Computed values

We ran optB88-vdW//rev-vdW-DF2 on Ir(hfac)* + O* → Ir* + CF<sub>3</sub>C(O)<sub>2</sub>CHC(CF<sub>3</sub>)O* over Ir(100), hfac being hexafluoroacetylacetonate (hfac: hexafluoroacetylacetonate) (remark: the same calculation in rev-vdW-DF2 missed its lab check; only an estimate, as no saddle converged) and found that its transition-state energy relative to the separately adsorbed reactants is 1.29 eV. When the reaction Rh(CH2CHCH2)(CO)2* + H* → Rh(CO)2* + CH3CHCH2* on Rh(211) precovered with 11.2 H per nm² (1.07 nm² cell) is calculated with rev-vdW-DF2 (remark: this method missed its lab check on clean surfaces' barriers; the layer rearranges into a higher form than its reference, and a lower one may exist; the barrier may be too low, as DFT didn't follow the whole path; DFT didn't follow the whole path), the transition-state energy relative to the separately adsorbed reactants is 0.87 eV. When the elementary step Al(CH3CH(CH2)CH3)3* + RuCl4* → Al(CH3CH(CH2)CH3)3Cl* + RuCl3* on RuAl(110) with mixed Al/Ru termination is calculated with RPBE//rev-vdW-DF2 (remark: only an estimate, as no saddle converged; further bonds break past the saddle), the transition-state energy relative to the separately adsorbed reactants is 1.64 eV. When the surface reaction between Al(CH<sub>3</sub>)<sub>3</sub>* and MoF<sub>5</sub>* giving Al(CH<sub>3</sub>)<sub>3</sub>F* and MoF<sub>4</sub>* on molybdenum (110) is calculated with RPBE//rev-vdW-DF2 (remark: only an estimate, as no saddle converged; further bonds break past the saddle), the transition-state energy relative to the separately adsorbed reactants is 0.95 eV.